DFT results

formula & symmetry & method & result \\
\hline
monoclinic C5H4CoNO3P & P21/c & r2SCAN+rVV10 & nearest neighbours (H–C) 1.08 Å; nearest neighbours (N–C) 1.34 Å; nearest neighbours (C–C) 1.39 Å; nearest neighbours (P–O) 1.52 Å; nearest neighbours (Co–O) 1.92 Å \\
tetragonal Ir4Al & I4/m & r2SCAN & elastic constant (C16) -35.4 GPa \\
monoclinic La4Sb2O & P21/m & r2SCAN+rVV10 & nearest neighbours (La–O) 2.33 Å; nearest neighbours (La–Sb) 3.22 Å \\
orthorhombic Ba4PtSi3 & Pmm2 & r2SCAN & bulk modulus 33 GPa \\